Task: estimate the r²SCAN+rVV10 result for a surface S atom (bonded to 3 Zn, and to Hf of the adsorbate; 0.1 Å below the adsorbate-free surface's top heavy atom; one of 2 alike) beside intact adsorbed HfCl4 on bare zinc-blende ZnS(110) (θ = 0.82 nm⁻²).
Answer: shortest bond length S-Zn 2.29 Å, longest bond length S-Zn 2.33 Å and bond length S-Hf (to the adsorbate) 2.83 Å